Computed values

ScBiSb2S6 [Cm] | rev-vdW-DF2 (remark: doubtful) | hole mass (harmonic mean over directions): 0.422 m_e
LiCrBr₄ [P2/m, monoclinic] | TASK (remark: doubtful) | hole mass (harmonic mean over directions): 1.328 m_e
FrYO₂ [P6₃/mmc, hexagonal] | r2SCAN+D3(BJ) | hole mass (harmonic mean over directions): 0.907 m_e
BaMo₂F₈ [Immm, orthorhombic] | BEEF-vdW (remark: not the ground state; doubtful) | hole mass (harmonic mean over directions): 2.859 m_e
Cs₂Rb₂OBr₂ [I4/mmm, tetragonal] | vdW-DF3-opt1 (remark: doubtful) | hole mass (harmonic mean over directions): 1.319 m_e
Sr2SnI6 [C2/m], sheet, 1 layer | HLE17 | hole mass (harmonic mean over directions): 1.900 m_e
K₂Al₂SeSTe₂ [C2, monoclinic] | DFT (r2SCAN) (remark: doubtful: two programs disagree under PBEsol) | hole mass (harmonic mean over directions): 1.163 m_e
CdBe₂Se₂S [Cc, monoclinic] | MS0 | hole mass (harmonic mean over directions): 0.588 m_e
W₄Te₅S₃ [Cm, monoclinic] | hybrid DFT (HSE06) | hole mass (harmonic mean over directions): 1.282 m_e
BiInSb₂Se₆ [Cm, monoclinic], two-dimensional crystal, 1L nanosheet | r2SCAN+D4 | hole mass (harmonic mean over directions): 0.829 m_e
SrBe₂PAs [I4mm, tetragonal] | DFT-LDA | hole mass (harmonic mean over directions): 0.185 m_e
Rb4ICl7 [Amm2] | r2SCAN-L (remark: doubtful) | hole mass (harmonic mean over directions): 4.321 m_e